When AlNiRuZn [No. 47] is calculated with DFT (r2SCAN), the shear modulus is 101 GPa, the tensile modulus is 258 GPa, the Poisson ratio is 0.28, the D_calc is 8.35 g cm⁻³, the inverse volume compressibility is 194 GPa and the universal anisotropy is 0.65. We ran DFT (r2SCAN) on Ta4C2AsP [P-6m2] and found that its shear modulus is 146 GPa, its tensile modulus is 364 GPa, its Poisson ratio is 0.25, its D_calc is 12.8 g cm⁻³, its inverse volume compressibility is 240 GPa and its universal anisotropy is 0.33. When MnS2Sr [No. 14] is calculated with DFT (r2SCAN), the shear modulus is 15.3 GPa, the tensile modulus is 41.9 GPa, the Poisson ratio is 0.37, the D_calc is 3.68 g cm⁻³, the inverse volume compressibility is 51.1 GPa and the universal anisotropy is 18. We ran DFT (r2SCAN) on Hf6MnAs2 [P-62m] and found that its shear modulus is 71.0 GPa, its tensile modulus is 180 GPa, its Poisson ratio is 0.27, its D_calc is 12.4 g cm⁻³, its inverse volume compressibility is 129 GPa and its universal anisotropy is 0.54.